Calculated properties

Formula & Space group & Method & First-shell C bond distance (max.) [Å] \\
\hline
carborundum & Imm2 & r2SCAN meta-GGA & 1.627 \\